DFT results

rev-vdW-DF2 predicts that the surface reaction AlF3_ads → AlF2_ads + F_ads on single-crystal Rh(100) has a d_TS(Al-F), breaking bond of 2.46 angstrom, a transition-state imaginary-mode wavenumber with immobile slab atoms, sign dropped of 177 1/cm, a net Bader charge on the adsorbate in the activated complex of -0.08 e and a ZPE(TS) − ZPE(reactant state) of -0.03 eV.